Calculated properties

At the DFT-HSE06 level, a slab model of the (10-10) surface of Li3LaAs2 (about 11 Å thick, with Cu for the outermost Li) shows a calculated band gap of 0.71 eV.
According to DFT-PBEsol, tetragonal Sc2ZrPd3 (P4/mmm) has a density of states within about 0.4 eV of the Fermi level of 0.840 states/eV per atom.